Q: What does LAK on r²SCAN geometries give for a Zn atom (bonded to 4 O; 3.50 Å from the defect) at interstitial H (charge -1; as a hydroxyl; nearest metals Zn at 2.5 Å, Ga at 2.5 Å, Zn at 2.6 Å, Ga at 2.7 Å and Zn at 2.8 Å) in Ga-Zn-O in the amorphous phase (Ga:Zn at. ratio 1:2) (remark: such values missed their lab check; a learned potential made the glass; it may ionize in a larger cell; metals trap two of the electrons, and in HSE06 such forms are almost never as stable as charge +1)?
A: The ⁶⁷Zn NMR quadrupolar coupling parameter C_Q is 18.3 MHz.

Task: estimate the RPBE//r²SCAN+rVV10 result for the etch step (*N)GeF3 + HF(g) → *NH + GeF4(g) (HF breaking the last Ge-N back bond; once the site has reacted with 2 HF; Ge in place of the reacting Si atom; the site also has a dative bond to *NH; the site also has a dative bond to *NH2) on β-Si3N4(0001) with a mixed termination of 6.0 NH2 nm⁻² and 6.0 NH nm⁻² (1.50 nm² supercell) (remark: r2SCAN+rVV10 missed its lab check on barriers; a higher saddle may lie on the way; other bonds change too; the by-product is still bonded; the reference surface relaxed to a lower form).
Answer: reverse barrier height measured from the adsorbed product state 1.89 eV

Q: What does PBEsol on HSE06 geometries give for La on Hf's site next to Sc on Hf's site in HfZrO4 (space group Pc) (polar orthorhombic phase, Hf and Zr in alternate (001) planes, charge -1, spin 1/2, about C1 symmetry, nucleus: Zr with 7 O at 2.02 to 2.29 Å, 2.09 Å from the atom with the most spin) (remark: this charge is never the stable one; the isotropic part is numerically unsure by about 3 MHz; the isotropic part lacks core polarization)?
A: The a_iso(⁹¹Zr) is 10.5 MHz.

Q: What does ωB97M-V/SMD//B3LYP-D4 with no outer waters give for the aqueous conversion of [Bi(C2H7NO)(OH)(H2O)3]²⁺ (pentagonal pyramidal, singlet, ligand bound by 1 alcohol OH and 1 amine N, protonated at coordinated alcohol O) to [Bi(C2H6NO)(H2O)5]²⁺ (pentagonal bipyramidal, singlet, ligand bound by 1 alcohol O and 1 amine N) (balanced by liquid water; ligand, in any protonation state: ethanolamine) (remark: not checked against measurements)?
A: The standard free energy change ΔG° at 25 °C is 8.2 kJ mol⁻¹.